Calculated properties

Compound  System  Theory  Remark  Result
otherwise clean Si(001)-(2×1) with all first-layer atoms being Ge  reaction GaCH3* → Ga* + CH3* (decomposition of an adsorbed fragment; the group's CH3 moves to a surface Ge atom that is two bonds from its site) bridging the two atoms of one dimer (Ge and Ge), 2.36 nm² cell  RPBE//r2SCAN+rVV10  not checked against measurements; the initial surface has a lower form; the surface rearranged as it relaxed  energy of the products relative to the reactants -0.77 eV
a-SiO2 with an OH site density of 4.1 sites/nm²  reaction WF6 → WF5* + F* at a full inhibitor layer of (dimethylamino)trimethylsilane (bound by SiMe3(NMe2) + H* → SiC3H9* + C2H7N; 2.8 per nm²), less one molecule per cell,, 1.45 nm² cell  optB88-vdW//r2SCAN+rVV10  not checked against measurements; one patch of a glass that a learned potential made; the slab has a lower form  energy change of reaction from isolated reactants to adsorbed products -0.67 eV
cleavage of oxygen from surface-bound HCO, with CH and O both staying adsorbed, on tetragonal MoSi2(112) terminated by silicon  -  r2SCAN+rVV10//rev-vdW-DF2  not checked against measurements; the surface itself rearranges  reaction energy at infinite separation of the adsorbed species -1.48 eV
the reaction AlH(N(CH3)2)2* → Al(N(CH3)2)2* + H* on Al/Ni-terminated NiAl(110)  -  RPBE//rev-vdW-DF2  this method puts whole depositions too far uphill  reaction energy at infinite separation of the adsorbed species -0.06 eV